Computed values

## MgKBr3 [Pnma]
DFT (PBE) results
magnetic moment: 0.0 μB per atom

## ZnBaAs2 [Imm2]
DFT (r2SCAN) results
computed band gap: 0.1 eV

## MnBr2 [C2/m]
r2SCAN+rVV10 results
formation energy: -1.2 eV per atom
lab value: MnBr2 (P-3m1): formation enthalpy = -91 kcal/mol (298 K)

## CuAgCs2O2 [C2/m], gap: HSE06
the Bethe-Salpeter equation (on r2SCAN's bands) results
binding energy of the lowest singlet exciton by the Bethe-Salpeter equation: 0.684 eV
height of the first bright exciton above the lowest singlet: 184 meV
height of the lowest singlet exciton above the lowest triplet: 177.8 meV

## VIBr2 [Cmcm]
r2SCAN+rVV10 results
formation energy: -1.0 eV per atom

## CrMnSi2O6 [C2/c]
r2SCAN+U+rVV10 results
density: 3.78 g/cm³

## Be2CrO4F2 [P31m]
r2SCAN+rVV10 results
magnetic moment: 0.0 μB per atom

## molybdenum ditelluride (MoTe2) [R-3m]
r2SCAN+rVV10 results
density: 7.48 g/cm³
energy above competing phases: 6 meV/atom
cohesive energy: 3.97 eV/atom
lab value: MoTe2 (P63/mmc): density = 7.7 g/cm³, cohesive energy = 4.05 eV per atom (heats of formation)